Calculated properties

Q: What does r2SCAN meta-GGA give for tetragonal barium perrhenate (BaRe<sub>2</sub>O<sub>8</sub>) (I-4)?
A: The total magnetic moment per atom is 0.00 Bohr magnetons per atom.

Q: What does r2SCAN meta-GGA give for trigonal LiBiS<sub>2</sub> (P3m1)?
A: The total magnetic moment per atom is 0.00 Bohr magnetons per atom.

Q: What does HSE06 hybrid DFT give for orthorhombic ZnBeS<sub>2</sub> (Pmm2)?
A: The total magnetic moment per atom is 0.00 Bohr magnetons per atom.

Q: What does r2SCAN+rVV10 give for CrVO2(OH)2 (C2/m)?
A: The total magnetic moment per atom is 0.00 Bohr magnetons per atom.

Task: estimate the r2SCAN meta-GGA result for orthorhombic LiMgSi<sub>3</sub>As<sub>5</sub> (Pna2<sub>1</sub>).
Answer: total magnetic moment per atom 0.00 Bohr magnetons per atom

Q: What does revTPSS give for LaB3 (C2/c)?
A: The total magnetic moment per atom is 0.00 Bohr magnetons per atom.

Q: What does r2SCAN meta-GGA give for monoclinic Pd<sub>3</sub>Si<sub>2</sub> (P2<sub>1</sub>/m)?
A: The total magnetic moment per atom is 0.00 Bohr magnetons per atom.

Q: What does r2SCAN meta-GGA give for ErCo2B2 (I4/mmm) (remark: 4f moments left out)?
A: The total magnetic moment per atom is 0.00 Bohr magnetons per atom.